Task: estimate the r2SCAN meta-GGA result for BaRu6O12 in P4/n.
Answer: total magnetic moment per atom 0.00 μ_B/atom

Q: What does r2SCAN+rVV10 give for BaMnSi in P4/nmm?
A: The total magnetic moment per atom is 0.00 μ_B/atom.

Q: What does r2SCAN meta-GGA give for V5Se4 in C2/m?
A: The total magnetic moment per atom is 0.00 μ_B/atom.

Task: estimate the r2SCAN+U+rVV10 result for Ag2MnCl6 in R-3.
Answer: total magnetic moment per atom 0.33 μ_B/atom

Task: estimate the r2SCAN+U result for tetragonal molybdenum dioxide.
Answer: total magnetic moment per atom 0.67 μ_B/atom

Task: estimate the r2SCAN meta-GGA result for Ti5O9 in P-1.
Answer: total magnetic moment per atom 0.14 μ_B/atom

Q: What does r2SCAN meta-GGA give for Ca2NiPtO6 in C2/m?
A: The total magnetic moment per atom is 0.00 μ_B/atom.

Q: What does r2SCAN+U give for La2NiO4 in Cmce?
A: The total magnetic moment per atom is 0.00 μ_B/atom.